DFT results

compound & space group & theory & result \\
\hline
BaNiRuP2 & I-4m2 & r2SCAN+SOC & orbital moments (spins along c, Ni) 0.008 μB; orbital moments (spins along c, Ru) -0.018 μB \\
Fe(SeO3)F & P21/c & r2SCAN+SOC & orbital moments (spins along c, Fe) 0.016 μB; orbital moments (spins along [1 0 0.11], Fe) 0.016 μB \\
CaCo2AsP & I4mm & r2SCAN+SOC & orbital moments (spins along c, Co) 0.027 μB; orbital moments (spins along a, Co) 0.019 μB \\
MgTi2Co3 & P4/mmm & r2SCAN+SOC & orbital moments (spins along a, Ti) -0.012 μB \\
Ti2FeCoPt2Al2 & P-4m2 & r2SCAN+SOC & orbital moments (spins along c, Fe) 0.012 μB; orbital moments (spins along c, Co) 0.031 μB; orbital moments (spins along a, Fe) 0.015 μB; orbital moments (spins along a, Co) 0.035 μB \\
YFeO4 & I41/amd & r2SCAN+SOC & orbital moments (spins along c, Fe) 0.016 μB; orbital moments (spins along a, Fe) -0.013 μB \\
VAu8 & I4/mmm & r2SCAN+SOC & orbital moments (spins along a, V) 0.061 μB; orbital moments (spins along [0 −0.54 1], V) 0.034 μB \\
Fe2VGa & Fm-3m & r2SCAN+SOC & orbital moments (spins along c, Fe) 0.046 μB; orbital moments (spins along a, Fe) 0.044 μB \\
Zr3Fe8Ir & R3m & r2SCAN+SOC & orbital moments (spins along c, Ir) 0.192 μB; orbital moments (spins along a, Ir) 0.173 μB \\
TiNi4P2 & P42/mnm & r2SCAN+SOC & orbital moments (spins along c, Ti) 0.006 μB \\
MnSe2O5 & Pbcn & r2SCAN+SOC & orbital moments (spins along a, Mn) 0.002 μB; orbital moments (spins along c, Mn) 0.002 μB \\
MnIrAl2 & I4/mmm & r2SCAN+SOC & orbital moments (spins along c, Mn) 0.069 μB; orbital moments (spins along a, Mn) 0.042 μB \\